a-HfO₂ with an OH site density of 6.7 sites/nm², tetrakis(dimethylamido)hafnium adsorbed on a full inhibitor layer of HCOOH (bound by HCOOH + OH* → CHO2* + H2O; 6.7 per nm²), less one molecule per cell,, 1.19 nm² cell by HSE06-D3(BJ)//r²SCAN+rVV10 (remark: not checked against measurements; one patch of a glass that a learned potential made) → E_ads of the molecule (negative = bound) -1.29 eV